First-principles data

r²SCAN predicts that TiSi2 in P6222 (C40 structure, in shear on (0001) along [-12-10], other stresses relaxed) has a volume strain ε_V under 1.4% applied shear strain of 0.0 %, a volume strain ε_V under 3.5% applied shear strain of 0.0 %, a volume strain ε_V under 7% applied shear strain of 0.0 %, a volume strain ε_V under 10.5% applied shear strain of 0.0 %, a volume strain ε_V under 14% applied shear strain of -0.1 % and a volume strain ε_V under 17.5% applied shear strain of -0.1 %.

r²SCAN gives cubic Al2Pt in Fm-3m (fluorite, under uniaxial compressive stress in the [100] direction) a volumetric strain (expansion positive) under 0.8% compressive strain of -0.2 %, a volumetric strain (expansion positive) under 2% compressive strain of -0.5 %, a volumetric strain (expansion positive) under 4% compressive strain of -1.0 %, a volumetric strain (expansion positive) under 6% compressive strain of -1.7 %, a volumetric strain (expansion positive) under 8% compressive strain of -2.4 % and a volumetric strain (expansion positive) under 10% compressive strain of -3.0 %.

r²SCAN predicts that ZrN in Fm-3m (under a constant hydrostatic tension of 2 GPa, in tension along [100], other stresses relaxed, stress and strain counted from the hydrostatic state) has a ΔV/V_0 at 1% tensile strain of 0.6 %, a ΔV/V_0 at 2.5% tensile strain of 1.6 %, a ΔV/V_0 at 5% tensile strain of 3.4 % and a ΔV/V_0 at 7.5% tensile strain of 5.1 %.

r²SCAN+rVV10 predicts that BN in P63/mmc (layered hexagonal structure, in tension along [10-10], other stresses relaxed) has a ΔV/V_0 at 15% tensile strain of 10.6 %, a ΔV/V_0 at 17.5% tensile strain of 13.3 %, a ΔV/V_0 at 20% tensile strain of 15.4 % and a ΔV/V_0 at 22.5% tensile strain of 17.3 %.

r²SCAN gives cubic ZrBaO3 in Pm-3m (cubic perovskite, uniaxial tensile stress along [111], all other stress components zero) (remark: past the first instability in r2SCAN) a ΔV/V_0 at 7.5% tensile strain of 3.5 %, a ΔV/V_0 at 10% tensile strain of 4.8 %, a ΔV/V_0 at 12.5% tensile strain of 6.0 %, a ΔV/V_0 at 15% tensile strain of 7.2 %, a ΔV/V_0 at 17.5% tensile strain of 8.5 % and a ΔV/V_0 at 20% tensile strain of 9.9 %.

r²SCAN gives cubic AlCo in Pm-3m (shear plane (110), shear direction [001], isotropic tension held at 2 GPa, remaining stresses relaxed, with the hydrostatically expanded crystal as the stress and strain reference) (remark: run without spin, though a magnetic state lies lower at the highest stress) a volume strain ε_V under 1.4% applied shear strain of 0.0 %, a volume strain ε_V under 3.5% applied shear strain of 0.1 %, a volume strain ε_V under 7% applied shear strain of 0.4 %, a volume strain ε_V under 10.5% applied shear strain of 0.9 %, a volume strain ε_V under 14% applied shear strain of 1.5 % and a volume strain ε_V under 17.5% applied shear strain of 2.3 %.

r²SCAN predicts that an ordered alloy with Cr on 1 of 8 Ti sites in TiN in Fm-3m (neutral Ti7CrN8 cell of symmetry Fm-3m, in tension along [100], other stresses relaxed) (remark: the structure may change to another form before the highest stress; the magnetic moment jumps along the path) has a ΔV/V_0 at 22.5% tensile strain of 15.3 % and a ΔV/V_0 at 25% tensile strain of 17.0 %.

r²SCAN gives IrO2 in P42/mnm (rutile-type structure, in shear on (001) along [010], other stresses relaxed) (remark: run without spin, though a magnetic state lies lower at the highest stress) a volume strain ε_V under 36.8% applied shear strain of -8.0 % and a volume strain ε_V under 38.5% applied shear strain of -9.3 %.

r²SCAN predicts that cubic AlAs in F-43m ([211] tensile deformation with full transverse and shear relaxation) has a ΔV/V_0 at 1% tensile strain of 0.5 %, a ΔV/V_0 at 2.5% tensile strain of 1.3 %, a ΔV/V_0 at 5% tensile strain of 2.7 %, a ΔV/V_0 at 7.5% tensile strain of 4.0 %, a ΔV/V_0 at 10% tensile strain of 5.5 % and a ΔV/V_0 at 12.5% tensile strain of 7.0 %.

r²SCAN gives cubic InAs in F-43m ((100) biaxial tension, equal in-plane strains, zero out-of-plane normal stress) a volumetric strain under a biaxial strain of 22% of -20.3 %.